Simulation summary

With PBE0-D3(BJ)/SMD//B3LYP-D4, we obtain for the oxidation of the Ge–Si bond in GeH(OH)$_2$-SiH$_3$ (a cluster model of SiGe) by aqueous H$_2$O$_2$ in the presence of HCl (3 additional explicit water molecules, 1 M preassociated etchant, stepwise oxidation) (remark: this method missed its lab check; in ωB97M-V/SMD it lies below a neighboring minimum, so is no barrier from that side) a Gibbs free energy of the first transition state (Si-O bond formation and 2 H transfers) relative to the separated reactants at 25 °C of 47.5 kJ/mol.
With r2SCAN-D4/SMD//B3LYP-D4, we obtain for the cleavage of the Si–Si bond in the Si cluster model Si(SiH$_3$)F$_2$-SiH$_3$ by aqueous OH⁻ (2 added explicit waters, c(etchant) = 1 mol/L, along the associative path) (remark: this method missed its lab check; no saddle was found, so a constrained structure stands in for it; in ωB97M-V/SMD it lies below a neighboring minimum, so is no barrier from that side) a first transition-state free energy referenced to the reactants at infinite separation (silicon–oxygen bond formation, 25 °C) of 32.9 kJ/mol.
With r2SCAN-D4/SMD//B3LYP-D4, we obtain for the aqueous cleavage of the Si-H bond of Si(SiH3)F2-H (a cluster model of silicon) by HF with H3O⁺ (3 further explicit waters, etchant at 1 mol/L, its parts already together, associative path) (remark: this method missed its lab check; in ωB97M-V/SMD it lies below a neighboring minimum, so is no barrier from that side) a ΔG$_{TS1}$ referenced to the separate reactants (Si–F bond making and H transfer, T = 25 °C) of 32.3 kJ/mol.
Calculations on the aqueous cleavage of the Si-N bond of Si(NH2)3-NH2 (a cluster model of silicon nitride) by OH⁻ (1 further explicit water, etchant at 1 mol/L, associative path) with ωB97M-V/C-PCM//B3LYP-D4 (remark: this method missed its lab check; with so few waters the separated reactants lie too high, so the etchant seems too reactive) yield a first transition-state free energy referenced to the reactants at infinite separation (silicon–oxygen bond formation, 25 °C) of 49.9 kJ/mol, a G$_{rel}$ of the 1st intermediate (adduct, T = 25 °C, referenced to separated reactants) of 21.2 kJ/mol, a Gibbs free energy of the second intermediate (adduct) relative to the separated reactants at 25 °C of 26.9 kJ/mol, a G$_{rel}$ of the 3rd intermediate (adduct, T = 25 °C, zero at isolated reactants) of 23.8 kJ/mol, a G(TS3, Si-N breaking) − ΣG(isolated reactants) at 25 °C of 34.8 kJ/mol and a G(product complex) − G(separated reactants) at 25 °C of -38.6 kJ/mol.
Calculations on HF/H$_3$PO$_4$ attack on the Si–O bond of Si(NH$_2$)$_2$(OH)–OSiH$_3$ (SiON cluster model) in water (3 extra explicit H2O, [preassociated etchant] = 1 M, associative mechanism) with PBE0-D3(BJ)/SMD//B3LYP-D4 (remark: this method missed its lab check; no saddle was found, so a constrained structure stands in for it) yield a first transition-state free energy referenced to the reactants at infinite separation (silicon–fluorine bond formation, 25 °C) of -0.7 kJ/mol.
Calculations on Si-Ge bond cleavage of Si(OSiH$_3$)$_2$(GeH$_3$)-GeH$_3$ by F⁻ in water (cluster model of SiGe beneath its native oxide) (3 added explicit waters, c(etchant) = 1 mol/L, along the associative path) with r2SCAN-D4/SMD//B3LYP-D4 (remark: this method missed its lab check) yield a first transition-state free energy referenced to the reactants at infinite separation (silicon–fluorine bond formation, 25 °C) of 32.5 kJ/mol.
With PBE0-D3(BJ)/SMD//B3LYP-D4, we obtain for the Si-H bond of Si(SiH$_3$)$_2$(OH)-H, a model cluster for silicon, oxidized by aqueous H$_2$O$_2$ in the presence of F⁻ (3 additional explicit water molecules, 1 M preassociated etchant, stepwise oxidation) (remark: this method missed its lab check; in ωB97M-V/SMD it lies below a neighboring minimum, so is no barrier from that side) a ΔG$_{TS1}$ referenced to the separate reactants (Si–O bond making and H transfer, T = 25 °C) of 45.7 kJ/mol.
With ωB97M-V/C-PCM//B3LYP-D4, we obtain for the aqueous cleavage of the Ge-O bond of Ge(OH)3-OGe(OH)3 (a cluster model of GeO2) by water (4 further explicit waters, in pure water, associative path) (remark: this method missed its lab check; in ωB97M-V/SMD it lies below a neighboring minimum, so is no barrier from that side) a first transition-state free energy referenced to the reactants at infinite separation (germanium–oxygen bond formation, 25 °C) of 21.6 kJ/mol, a Gibbs free energy of the second transition state (H transfer) relative to the separated reactants at 25 °C of 45.9 kJ/mol, a relative Gibbs energy of the third transition state (hydrogen transfer, 25 °C, separated reactants = 0) of 40.5 kJ/mol and a ΔG(TS4) vs. separated reactants (Ge–O cleavage, 25 °C) of 21.5 kJ/mol.
With PBE0-D3(BJ)/SMD//B3LYP-D4, we obtain for the aqueous oxidation of the Si-Si bond of Si(OSiH3)(SiH3)(OH)-SiH3 (a cluster model of silicon with oxygen) by peracetic acid (stepwise oxidative pathway, 1 M etchant, 3 added explicit waters) (remark: this method missed its lab check; no saddle was found, so a constrained structure stands in for it) a first transition-state free energy referenced to the reactants at infinite separation (silicon–oxygen bond formation, 25 °C) of 68.3 kJ/mol.
With r2SCAN-D4/SMD//B3LYP-D4, we obtain for Mo–O bond cleavage in MoO$_2$(OH)-OMoO$_2$OH (a cluster model of MoO$_3$) by HF together with H$_3$O⁺ in aqueous solution (pathway with the new ligand coordinating to the metal first, 3 additional explicit waters, preformed etchant complex at 1 mol/L) (remark: this method missed its lab check; includes the metal's uptake of water; the metal may hold too few waters; forms with a further bridge, which can be much lower, were left out) a first transition-state free energy referenced to the reactants at infinite separation (molybdenum–fluorine bond formation, 25 °C) of 21.5 kJ/mol, a relative Gibbs energy of intermediate 1 (bond intact, new group other than H2O on the metal center, 25 °C, separated reactants = 0) of -13.9 kJ/mol, a G(INT2) − G(separated reactants) at 25 °C (bond intact, new non-aqua ligand on the metal) of 16.2 kJ/mol and a G(product complex) − G(separated reactants) at 25 °C of 4.2 kJ/mol.
Calculations on Si-N bond breaking by acid hydrolysis (H$_3$O⁺, aqueous) in the SiF$_3$-N(CH$_3$)SiH$_3$ cluster model of SiCN (3 added explicit waters, c(etchant) = 1 mol/L, along the associative path) with ωB97M-V/C-PCM//B3LYP-D4 (remark: this method missed its lab check; no saddle was found, so a constrained structure stands in for it) yield a first transition-state free energy referenced to the reactants at infinite separation (silicon–oxygen bond formation, 25 °C) of 71.0 kJ/mol and a ΔG(TS4) vs. separated reactants (Si–N cleavage, 25 °C) of 43.9 kJ/mol.
Calculations on the reaction of NH$_2$OH, via its O atom, with the Ga$_2$O$_3$ cluster model Ga(OH)$_2$(H$_2$O)-OGa(OH)$_2$(H$_2$O) that breaks the Ga–O bond in aqueous solution (1 M etchant, 3 more waters treated explicitly, bond from the metal to the incoming group forms first) with ωB97M-V/SMD//B3LYP-D4 (remark: this method missed its lab check; includes the metal's uptake of water; the metal may hold too few waters; forms with a further bridge, which can be much lower, were left out) yield a ΔG$_{TS1}$ referenced to the separate reactants (Ga–O bond making and H transfer, T = 25 °C) of 10.1 kJ/mol, an intermediate free energy referenced to the free reactants (bond not yet broken, entering group other than water bonded to the metal, 25 °C) of -15.3 kJ/mol and a Gibbs free energy change ΔG on going from the separated reactants to the second TS (Ga–O scission) at 25 °C of 14.6 kJ/mol.
Calculations on the aqueous cleavage of the Ge-H bond of GeH3-H by OH⁻ with N(CH3)4⁺ (3 further explicit waters, etchant at 1 mol/L, its parts already together, associative path) with ωB97M-V/SMD//B3LYP-D4 (remark: this method missed its lab check; the vibrations don't confirm a saddle) yield a first transition-state free energy referenced to the reactants at infinite separation (germanium–oxygen bond formation, 25 °C) of 100.4 kJ/mol.
Calculations on the aqueous cleavage of the Al-O bond of [Al(OH)3-OSi(OH)3]⁻ (a cluster model of a silicate of Al) by H2O2 (keeping its O-O bond) (3 further explicit waters, etchant at 1 mol/L, a path on which the metal first binds the new group) with ωB97M-V/C-PCM//B3LYP-D4 (remark: this method missed its lab check; includes the metal's uptake of water; the metal may hold too few waters; forms with a further bridge, which can be much lower, were left out) yield a ΔG$_{TS1}$ referenced to the separate reactants (Al–O bond making and H transfer, T = 25 °C) of 51.5 kJ/mol.
Calculations on the aqueous cleavage of the Sn-O bond of Sn(OH)3-OZn(OH)(H2O)2 (a cluster model of an oxide of In, Ga, Zn or Sn, such as IGZO or ITO) by H2O2 (keeping its O-O bond) (1 M etchant, 3 more waters treated explicitly, bond from the metal to the incoming group forms first) with PBE0-D3(BJ)/SMD//B3LYP-D4 (remark: this method missed its lab check; includes the metal's uptake of water; the metal may hold too few waters; forms with a further bridge, which can be much lower, were left out) yield a first transition-state free energy referenced to the reactants at infinite separation (tin–oxygen bond formation, 25 °C) of -58.4 kJ/mol, a relative Gibbs energy of intermediate 1 (bond intact, new group other than H2O on the metal center, 25 °C, separated reactants = 0) of -81.0 kJ/mol, a Gibbs energy ΔG at 25 °C of transition state 2 (2 hydrogen transfers) referenced to infinitely separated reactants of -61.6 kJ/mol and a G(INT2) − G(separated reactants) at 25 °C (bond intact, new non-aqua ligand on the metal) of -91.5 kJ/mol.
With ωB97M-V/C-PCM//B3LYP-D4, we obtain for the aqueous reaction of water with the SiGe model cluster GeH$_2$(SiH$_3$)-SiH$_3$ that breaks the Ge–Si bond (in neat water with 4 additional explicit waters, direct route without adduct formation) (remark: this method missed its lab check; a structure keeps a stray imaginary mode) a Gibbs energy of the first transition state relative to the separated reactants (2 Ge-O bonds form and Ge-Si breaks, 25 °C) of 216.4 kJ/mol.
With ωB97M-V/C-PCM//B3LYP-D4, we obtain for the breaking of the silicon-silicon bond in Si(SiH$_3$)$_2$(OH)-SiH$_3$ (a molecular model of silicon) by NH$_3$ under aqueous conditions (3 added explicit waters, c(etchant) = 1 mol/L, along the associative path) (remark: this method missed its lab check; no saddle was found, so a constrained structure stands in for it) a first transition-state free energy referenced to the reactants at infinite separation (silicon–nitrogen bond formation, 25 °C) of 58.4 kJ/mol and a Gibbs free energy ΔG at 25 °C of the second transition state, in which the Si–Si bond breaks, referenced to infinitely separated reactants of 120.9 kJ/mol.
With LC-ωPBE-D3(BJ)/SMD//B3LYP-D4, we obtain for the reaction in water in which H$_2$O$_2$ oxidizes the Si–H bond of Si(SiH$_3$)$_2$(OH)–H (a molecular model of silicon) (stepwise oxidative pathway, 1 M etchant, 3 added explicit waters) (remark: this method missed its lab check; in ωB97M-V/SMD it lies below a neighboring minimum, so is no barrier from that side) a ΔG$_{TS1}$ referenced to the separate reactants (Si–O bond making and H transfer, T = 25 °C) of 72.4 kJ/mol.